Task: estimate the LDA+SOC result for Nb2S6V (space group P-31m, no. 162) (remark: doubtful: it includes the strain energy of another functional's geometry).
Answer: E_mix (ref. VS2 and NbS2, both P-3m1) 27.95 meV per atom

Task: estimate the r2SCAN+D3(BJ)-ATM+SOC result for CdHg6S6Se (space group Imm2, no. 44) (remark: doubtful: it includes the strain energy of another functional's geometry).
Answer: enthalpy of formation -0.36 eV per atom

Q: What does DFT (PBEsol) give for Ca3Pd4Zr (space group P4/mmm, no. 123)?
A: The theoretical energy gap is 0.00 eV.

Q: What does DFT (PBEsol) give for In2P2Sr (space group C2/m, no. 12)?
A: The bulk modulus K is 56 GPa.

Q: What does DFT (r2SCAN) give for BiC2SnY4(11-20) (space group P-6m2, no. 187) (thickness t = 7.2 Å)?
A: The average nearest-neighbor distance is 2.495 Å, the slab thickness d between the centres of the outermost atoms is 6.368 Å and the closest atom–atom distance is 2.281 Å.

Q: What does DFT (PBEsol) give for a slab cut parallel to the (001) plane of AlGe2La (~7 Å thick, indexed on the ordered crystal's axes, outermost Al replaced by Cu) (remark: doubtful)?
A: The work function Φ is 4.01 eV.

Q: What does r2SCAN+D3(BJ)-ATM give for a substitutional Ge impurity at the Cu site in delafossite CuLaO2 (space group R-3m, no. 166) (site fraction 1/8) (remark: doubtful)?
A: The theoretical largest spacing between adjacent energy levels near the Fermi level is 0.653 eV.

Task: estimate the DFT (r2SCAN) result for MoO6Rh2(001) (space group P4_2/mnm, no. 136) (thickness t = 13.5 Å).
Answer: work function Φ 4.21 eV

Task: estimate the DFT (PBEsol) result for Al2MnTi(110) (space group P4/mmm, no. 123) (thickness t = 3.9 Å).
Answer: magnetization M 0.79 Bohr magnetons per atom

Q: What does AM05 give for a neutral Mg antisite on the Al site in Al2Ga2Mg (space group I4/mmm, no. 139) (45-atom supercell) (remark: doubtful)?
A: The density of states N(E) averaged over approximately EF ± 0.4 eV is 0.287 states/eV per atom.

Task: estimate the DFT (r2SCAN) result for ordered Mg0.5Zn0.5Pb3S3Se (space group Imm2, no. 44).
Answer: electron band mass 0.29 m0

Task: estimate the hybrid DFT (HSE06) result for a neutral Ru vacancy in BaIn3Ru (space group Pm-3m, no. 221) (40-atom supercell).
Answer: density of states N(E) averaged over approximately EF ± 0.4 eV 0.405 states/eV per atom

Q: What does hybrid DFT (HSE06) give for Cd substituting for Pd (site 2 of 2) in D022 TaPd3 (space group I4/mmm) (1 in 27)?
A: The density of states N(E) averaged over approximately EF ± 0.4 eV is 0.291 states/eV per atom.

Task: estimate the DFT (r2SCAN) result for Ca4Cu (space group P-42_1c, no. 114).
Answer: density of states N(E) averaged over approximately EF ± 0.4 eV 0.897 states/eV per atom, elastic stiffness constant C11 48.00 GPa, elastic stiffness constant C12 13.19 GPa, elastic stiffness constant C13 10.64 GPa, elastic stiffness constant C33 37.04 GPa and elastic stiffness constant C44 0.05 GPa

Q: What does PET-OMat-S (machine-learned potential) give for a substitutional Fe impurity at the Ru site in Al6Ru (space group Cmcm, no. 63) (site fraction 1/4)?
A: The substitution energy E_sub is 0.82 eV.

Q: What does HISS give for CuLa2Si(11-20) (space group R3m, no. 160) (thickness t = 8.4 Å) (remark: doubtful: it includes the strain energy of another functional's geometry)?
A: The surface energy γ is 0.96 J/m^2.